DFT results

With r2SCAN+U, we obtain for MnF$_4$ (I$\bar{4}$2d) a density of 2.01 g/cm³ and an energy above competing phases of 24 meV/atom.
With DFT (r2SCAN), we obtain for YCoGa$_5$ (P4/mmm) a density of 6.96 g/cm³, an energy above competing phases of -1 meV/atom, a cohesive energy of 3.74 eV/atom and a states at Fermi level of 0.26 per eV per atom.
With DFT (r2SCAN), we obtain for YbZnH3 (Pm-3m) a density of 7.80 g/cm³, an energy above competing phases of 345 meV/atom, a cohesive energy of 2.23 eV/atom and a states at Fermi level of 0.25 per eV per atom.
With DFT (r2SCAN), we obtain for CsCuH$_2$ (C2/c) a density of 4.23 g/cm³, an energy above competing phases of -41 meV/atom and a cohesive energy of 2.52 eV/atom.
With DFT (r2SCAN), we obtain for PtGeSe (Pca2$_1$) a density of 10.33 g/cm³, an energy above competing phases of -187 meV/atom and a cohesive energy of 4.65 eV/atom. Experiment gives it a density of 10.57 g/cm³ (X-ray density).
Calculations on CsBiF$_6$ (R$\bar{3}$) with DFT (r2SCAN) yield a density of 5.06 g/cm³, an energy above competing phases of -128 meV/atom and a cohesive energy of 3.44 eV/atom.
Calculations on Ca$_5$Zn$_4$Ga (P4/mmm) with DFT (r2SCAN) yield a density of 3.62 g/cm³, an energy above competing phases of 41 meV/atom, a cohesive energy of 2.19 eV/atom and a states at Fermi level of 0.57 per eV per atom.
With DFT-PBEsol, we obtain for SrRh$_2$GeSi (I4mm) a density of 7.28 g/cm³ and a states at Fermi level of 0.29 per eV per atom.
Calculations on LiTlMg$_2$Te$_3$ (P3m1) with DFT (r2SCAN) yield a density of 4.76 g/cm³, an energy above competing phases of 18 meV/atom and a cohesive energy of 2.90 eV/atom.
Calculations on CuCdSb (F-43m) with r2SCAN+rVV10 yield a density of 8.00 g/cm³, an energy above competing phases of 24 meV/atom, a cohesive energy of 2.78 eV/atom and a states at Fermi level of 0.27 per eV per atom.
Calculations on K2Ba2TeS4 (C2/m) with DFT (r2SCAN) yield a density of 3.53 g/cm³, an energy above competing phases of 129 meV/atom and a cohesive energy of 3.70 eV/atom.
Calculations on Cs4Sn7Sb12 (P-43n) with r2SCAN+rVV10 yield a density of 5.95 g/cm³, a cohesive energy of 2.83 eV/atom and a states at Fermi level of 0.283 per eV per atom.